Calculated properties

When a Ga atom (neighbours O at 1.81, 1.85, 1.98 and 2.30 Å; H at 1.66 Å; nearest metal In at 3.26 Å; 1.66 Å from the defect) at an O vacancy holding one H (charge -1; as H on metal; the missing O was bonded to 2 In, 1 Ga and 1 Zn; nearest metals Zn at 1.8 Å, Ga at 2.0 Å, In at 2.2 Å, In at 2.6 Å and In at 3.3 Å) in a-InGaZnO (In:Ga:Zn = 3:2:1) is calculated with r2SCAN ΔSCF (remark: not checked against measurements; a learned potential made the glass; it may ionize in a larger cell; metals trap two of the electrons, and in HSE06 such forms are almost never as stable as charge +1; includes a lasting rearrangement of the glass; without the cell's charged background, about 0.2 eV higher per unit of positive charge), the Ga 2p core-level binding energy shift relative to the Ga average in the defect-free film is 0.17 eV.

When diffusion of the pair of substitutional P and a vacancy on Si sites in bulk C11b WSi2 is calculated with r2SCAN (remark: not checked against measurements), the energy barrier for migration is 0.98 eV.

We ran r2SCAN on a Ga atom (bonded to 4 O; 3.70 Å from the defect) at interstitial H (charge +1; as a hydroxyl; nearest metals In at 2.7 Å, In at 2.7 Å, In at 2.8 Å, Ga at 3.0 Å and Ga at 3.4 Å) in amorphous ternary oxide containing indium and gallium in a mole ratio of 1 to 1 (remark: such values missed their lab check; a learned potential made the glass) and found that its gallium-71 quadrupolar coupling C_Q is -17.5 MHz and its quadrupole asymmetry parameter η is 0.67.

When the etch step (*Cl)(*SbCl)GaCl2 → the surface without it + GaCl3(g) (GaCl3 leaving; once the site has reacted with 3 Cl2) on clean GaSb(110) (1.58 nm² cell) is calculated with r2SCAN+rVV10 (remark: not checked against measurements; it's only for a move to another site; other bonds change too; the saddle may be that of another motion), the ETS − E_intermediate is 0.74 eV, the Ea,rev (from the adsorbed products) is 1.24 eV and the highest overall barrier between any state and a later state, with the desorption step counted is 1.54 eV.

When H interstitial close to the Ge(111)/GeO2 interface (6.2 Å into the Ge from interface 1, bonded to 2 Ge at charge +1, bonded to 1 Ge at charge -1) is calculated with HSE06 (remark: one site in one model; this method missed its lab check), the isotropic hyperfine coupling constant A_iso of the 73Ge nucleus with the most spin density, charge state 0 is -90.1 MHz.

When the Ta_Hf-Ba_Hf complex in monoclinic hafnia (charge 0, spin 1/2, about C1 symmetry, nucleus: O with 1 O at 2.04 Å and 4 Hf at 2.13 to 2.77 Å, with the most spin) is calculated with r2SCAN on HSE06 geometries (remark: this charge is never the stable one), the e²qQ/h for ¹⁷O is -6.93 MHz and the Voronoi spin population of the atom is 0.507 electrons.

When the reaction Si-N + HCl → Si-Cl + H-N of one molecule with one Si-N bond in SiN:H (Si-rich, amorphous, H content 13 at.%, model Si52N56H16) (at one 1.73 Å bond picked as typical, with the attacked Si bonded to 1 H, 2 N and 1 Si, and the leaving N to 3 Si at angles of 108° and 127° to the bond) is calculated with r2SCAN on r2SCAN+rVV10 geometries (remark: the same calculation in r2SCAN+rVV10 missed its lab check on reaction energies; the glass is a bond-switching model; the attacked bond doesn't fully break), the net reaction energy E_rxn (reference: molecule in vacuum and empty glass matrix, negative values favorable) is 1.26 eV.

We ran r2SCAN ΔSCF on the metal atom (of those within 4 Å) whose 1s level changes most at an O vacancy (charge +2) in a-InGaZnO4 (cooling rate 270 K/ps) (remark: not checked against measurements; a learned potential made the glass; some sites include a lasting rearrangement of the glass) and found that its 1σ of the Zn 2p CLS (N = 12 sites with Zn as that atom) is 0.35 eV.

When Rh on In's site in zinc-blende InP [F-43m] (in its lowest form at each charge) is calculated with HSE06, the lowest principal value of the elastic dipole tensor for q = +1, EF = E_VBM (positive = expansive) is -9.0 eV, the median eigenvalue of Pij for q = +1 and EF = Ev (positive = lattice expansion) is -8.5 eV and the P1 in the +1 charge state for EF = Ev (elastic dipole principal values ordered P1 ≥ P2 ≥ P3, positive for dilatation of the crystal) is -3.0 eV.

We ran harmonic transition-state theory on r2SCAN+rVV10//rev-vdW-DF2 on the reaction Ir(C2H4)2(Cp)* → Ir(C2H4)(Cp)* + C2H4* on Ir(211) precovered with 7.7 CO per nm² (1.82 nm² cell) (remark: the same calculation in rev-vdW-DF2 missed its lab check on clean surfaces' barriers; any barrier to entering the layer is left out; may be too fast, as any rise to the separated fragments isn't counted) and found that its log10(sr) at 300 °C, with sr the reactive sticking coefficient without blocking by the layer is 0.0.

When amorphous Ti60Si15O25 (melt-quenched) is calculated with PBEsol (remark: a learned potential made the glass), the typical distance from each Si atom to its closest Si neighbor is 3.21 angstrom, the typical distance from Si to its nearest O neighbor is 3.10 angstrom, the typical distance from Si to its nearest Ti neighbor is 2.50 angstrom, the typical distance from each O atom to its closest O neighbor is 2.60 angstrom, the typical distance from O to its nearest Ti neighbor is 1.98 angstrom and the typical distance from each Ti atom to its closest Ti neighbor is 2.72 angstrom.

When the Mg_Ga-F_N complex in hexagonal gallium(III) nitride (in its lowest form at each charge) is calculated with HSE06 (remark: not checked against measurements), the lowest principal value of the elastic dipole tensor for q = -1, EF = E_VBM (positive = expansive) is 1.2 eV, the median eigenvalue of Pij for q = -1 and EF = Ev (positive = lattice expansion) is 9.8 eV and the P1 in the -1 charge state for EF = Ev (elastic dipole principal values ordered P1 ≥ P2 ≥ P3, positive for dilatation of the crystal) is 16.3 eV.

When Mo diffusion by exchange with a vacancy in Al3Ru2 [#139] (on Ru's site, paired with a vacancy of Ru) is calculated with RPBE on r2SCAN geometries (remark: not checked against measurements; an upper bound; activation energies built on it missed their lab check), the migration barrier within the (001) plane is 2.97 eV, the upper bound on the 3D migration barrier is 6.96 eV and the peak energy of the highest impurity–vacancy exchange step, measured from the most strongly bound impurity–vacancy pair is 2.38 eV.

When the Ti_In-Mg_In complex in bixbyite indium(III) oxide [#206] (charge +1, spin 1/2, on the In site with 6 O at a mean 2.18 Å and the In site with 6 O at a mean 2.19 Å, about C1 symmetry, nucleus: Ti with 6 O at 1.93 to 2.06 Å, part of the defect, 1.93 Å from the atom with the most spin) is calculated with DD-PBE0 on HSE06 geometries (remark: transition-metal guests' couplings missed their lab check; a lower, rearranged state exists; much of the isotropic part may be the PAW potential's error; the orbital term is left out, and may be large), the isotropic part of the ⁴⁷Ti hyperfine tensor is 5.82 MHz.

We ran r2SCAN on a Zn atom (bonded to 4 O; 2.87 Å from the defect) at interstitial H (charge -1; as H on metal; nearest metals In at 1.8 Å, Zn at 1.8 Å, Zn at 2.8 Å, Zn at 2.9 Å and Zn at 3.0 Å) in amorphous ternary oxide containing indium and zinc in a mole ratio of 1 to 5 (remark: not checked against measurements; a learned potential made the glass; usually not the lowest form at this charge; without the cell's charged background, about 0.2 eV higher per unit of positive charge; with the core hole its sign may differ) and found that its initial-state contribution to the Zn 1s binding energy shift from the average over Zn atoms in the defect-free film is -0.23 eV and its initial-state Zn 1s core-level binding energy shift relative to the same atom in the defect-free structure is 0.00 eV.

When the reaction AsCl2(NiPr2)(g) + e⁻ → AsCl(NiPr2)⁻(g) + Cl(g) is calculated with PBE0-D3(BJ)//ωB97X-D3(BJ) (remark: not checked against measurements), the thermochemical threshold at 0 K is 1.94 eV.

When an oxygen vacancy close to the Si(001)–SiO2 interface in structural model 2 (1.4 Å into the Si from interface 1, total charge 0, reaction: Si-Si + H2S → Si-SH + H-Si) is calculated with r2SCAN (remark: one path at one site in one model; may include a change elsewhere in the stack; only H's modes are counted; not checked against measurements), the ZPE correction to Ea,fwd with ordinary hydrogen (protium) is -0.114 eV, the forward-barrier shift from zero-point motion with deuterium is -0.080 eV, the zero-point contribution to the barrier of the back reaction with hydrogen is -0.092 eV, the ΔZPE of the reverse barrier with deuterium is -0.065 eV, the ZPE correction to the reaction energy (H) is -0.022 eV and the reaction ZPE change, products minus reactants, with D is -0.015 eV.

We ran r2SCAN on the Ga_Al-Ca_Al complex in alpha-aluminum oxide [#167] (charge -1) (remark: such values missed their lab check, which had only other elements) and found that its initial-state Al 2p core-level binding energy shift relative to the pristine crystal for an atom 2.7 Å from the defect center is -0.52 eV, its initial-state Al 2p core-level binding energy shift relative to the pristine crystal for an atom 2.8 Å from the defect center is -0.60 eV and its initial-state Al 2p core-level shift (CLS) in binding energy vs. pristine bulk, mean over 2 atoms 3.6 Å from the defect centre is -0.26 eV.

When Al on Si's site next to a vacancy of C in 3C-SiC [F-43m] (3C polytype, charge 0, spin 1/2, about Cs symmetry, nucleus: C with 4 Si at 1.87 to 1.89 Å, 1.87 Å from the atom with the most spin, mean of 2 alike) is calculated with HSE06, the isotropic ¹³C hyperfine coupling constant is 19.2 MHz, the axial component b of the carbon-13 hyperfine tensor (A∥ = a + 2b) is 4.42 MHz, the Voronoi spin population of the atom is 0.045 electrons, the s-orbital spin population in the atom's PAW sphere is 0.003 electrons and the p-orbital spin population in the atom's PAW sphere is 0.020 electrons.

When an In atom (bonded to 6 O at 2.06 to 2.28 Å) in amorphous ternary oxide containing indium and gallium in a mole ratio of 1 to 2 (defect-free, quenched sample 5) is calculated with LAK on r2SCAN geometries (remark: such values missed their lab check, which had only other elements; a learned potential made the glass), the C_Q(¹¹⁵In) is -184 MHz.

When a Ga atom (bonded to 5 O; to 4 O without the defect; 2.87 Å from the defect) at interstitial H (charge +1; as a hydroxyl; nearest metals Zn at 2.6 Å, Ga at 2.8 Å, In at 2.8 Å, In at 2.8 Å and Ga at 2.9 Å) in amorphous In-Ga-Zn oxide (In:Ga:Zn = 2:1:3) is calculated with r2SCAN (remark: such values missed their lab check; a learned potential made the glass; includes a lasting rearrangement of the glass), the gallium-71 quadrupolar coupling C_Q is 21.2 MHz and the quadrupole asymmetry parameter η is 0.41.

When an O atom (bonded to 3 In and 2 Zn; to 2 In and 2 Zn without the defect; 3.72 Å from the defect) at an O vacancy with one H 3.4 Å away (charge -1; as H on metal; the missing O was bonded to 3 In and 1 Zn; the metals nearest to the vacant site are In at 1.7 Å, Zn at 2.0 Å, Zn at 2.2 Å, Zn at 2.7 Å and Zn at 3.0 Å) in amorphous In-Zn oxide (In:Zn = 1:3) is calculated with HSE06 on r2SCAN geometries (remark: such values missed their lab check; a learned potential made the glass; it may ionize in a larger cell; metals trap two of the electrons, and in HSE06 such forms are almost never as stable as charge +1), the electric quadrupole coupling constant C_Q of the O-17 nucleus is -1.44 MHz.

We ran r2SCAN+rVV10 on an F atom (in F5Mo; bonded to Mo, and to Zn of the surface; F-Mo 2.01 Å, F-surface Zn 1.94 Å) of reacted MoF6 (split into F5MoO (with O from the slab, on Zn) and F (on Zn)) on pristine wurtzite ZnO(10-10) (coverage 0.75 per nm²) (remark: other products may be lower) and found that its height h above the top non-H atom of the adsorbate-free slab is 1.8 angstrom.

When Ir on Ta's site in TaN [P-62m] (the lowest of the inequivalent sites) is calculated with optB86b-vdW on r2SCAN geometries (remark: not checked against measurements; may not be converged with the cell's size), the solution energy of Ir relative to bulk Ir and bulk Ta is 3.83 eV.

We ran RPBE//rev-vdW-DF2 on the reaction Ni(tmeda)Cl2* + Si* → Ni(tmeda)Cl* + SiCl* on Ni(111) (tmeda: tetramethylethylenediamine) (remark: the path may rise further; only an estimate, as no saddle converged) and found that its activation energy Ea (reference: reactants adsorbed separately) is 0.05 eV.

When a free-standing (011) film of 12 cation layers cut from antipolar orthorhombic (Pbca) Hf0.5Zr0.5O2 (indexed on a 10.0 × 5.2 × 5.1 Å cell, Hf and Zr in alternate planes, bare) is calculated with r2SCAN+rVV10 (remark: not checked against measurements), the mean QTAIM charge of the cations in cation plane 7 from the surface with the higher vacuum level is 2.67 e, the mean QTAIM charge of the cations in cation plane 8 from the surface with the higher vacuum level is 2.67 e, the mean QTAIM charge of the cations in cation plane 9 from the surface with the higher vacuum level is 2.67 e, the mean QTAIM charge of the cations in cation plane 10 from the surface with the higher vacuum level is 2.67 e, the mean QTAIM charge of the cations in cation plane 11 from the surface with the higher vacuum level is 2.65 e and the mean QTAIM charge of the cations in cation plane 12 from the surface with the higher vacuum level is 2.57 e.

We ran RPBE on titanium aluminide [#123] (L10 structure, in compression along [110], other stresses relaxed) (remark: past the first instability in r2SCAN) and found that its true compressive stress at 14% compression is 33.5 GPa, its true compressive stress at 16% compression is 41.9 GPa, its true compressive stress at 18% compression is 52.1 GPa, its true compressive stress at 20% compression is 63.1 GPa, its true compressive stress at 22% compression is 75.7 GPa and its true compressive stress at 24% compression is 90.1 GPa.

We ran binary-encounter-Bethe (BEB) theory on G0W0 levels//ωB97X-D3(BJ) on gaseous ZnEt(iBu) (name: ethyl(isobutyl)zinc) (remark: this method missed its lab check) and found that its total electron-impact ionization cross section at the peak is 21.1 Å².

We ran HSE06 on Pt on Ge's site in alpha-quartz GeO2 [P3121] and found that its E_ZPL (hole capture, initial charge -1) is 3.44 eV, its Franck–Condon shift for hole capture at charge -1 is 1.00 eV, its average phonon energy ⟨ħω⟩ for hole trapping at a defect of charge -1 is 68 meV, its lower limit of the Huang-Rhys parameter for hole capture at q = -1 is 14.7, its ΔEb (classical, nonradiative hole capture, q = -1) is 1.50 eV and its photoluminescence peak energy for radiative recombination of a valence-band hole with the defect in charge state -1 is 2.45 eV.

We ran r2SCAN+rVV10 on a polar Pca2_1 HfO2(001) slab between the (110) faces of two molybdenum electrodes shorted together (8 cation planes thick, bcc Mo strained to fit the film, abrupt single-domain model, polarization counted from cubic fluorite, with 1/2 N added for each outermost cation at its top interface, polarized toward the top interface, at the interface that the polarization points toward) (remark: not checked against measurements) and found that its greatest out-of-plane protrusion of the film's O atoms past its interfacial cation layer is 1.14 angstrom.

We ran HSE06 + one-dimensional multiphonon theory on the Pt_Ti defect in tetragonal STO [#140] (net spin 0 μB at charge 0 and 1 μB at charge -1) (remark: depends on the cell's size; may include a distortion of the host itself; from an extrapolated curve; such values missed their lab check badly, and real capture can be far faster) and found that its σn (direct multiphonon, 300 K, q = 0) is 1.3e-20 cm², its σn (direct multiphonon, 150 K, q = 0) is 1.5e-23 cm², its σn (direct multiphonon, 450 K, q = 0) is 2.3e-19 cm², its electron capture coefficient Cn at 300 K by direct multiphonon capture, initial charge state 0 is 1.5e-13 cm³/s and its apparent activation energy for thermally activated electron capture, from σn(T) near 300 K, capture at charge 0 is 0.21 eV.

When the La_Zr-F_O complex in zircon-type ZrSiO4 (in its lowest form at each charge) is calculated with HSE06 (remark: not checked against measurements), the P_min (q = 0), lowest principal value of the elastic dipole tensor Pij (P > 0 for expansion) is 21.8 eV, the middle principal value of the elastic dipole tensor Pij at q = 0 (positive = expands the crystal) is 23.8 eV and the largest eigenvalue of the defect force-dipole tensor at charge 0 (positive when the defect expands the lattice) is 27.6 eV.